- W(CO)6 adsorbed on amorphous SiO2 with 4.1 OH per nm², coverage 0.69 per nm², intact: r²SCAN+rVV10 (remark: one small patch, and a learned potential made the glass; the surface is metastable, as it has a lower form) minimum H-bond length, surface O-H···O (H···acceptor distance) 1.89 Å, largest change in d(W–C) from the free to the adsorbed molecule -0.048 Å, largest change in d(C–O) from the free to the adsorbed molecule 0.020 Å
- pyridine adsorbed on hydroxylated α-Al2O3(0001), with 15.3 bridging OH per nm², coverage 0.73 per nm², intact: r²SCAN+rVV10 shortest hydrogen bond donated by surface O-H groups, H···N distance 1.91 Å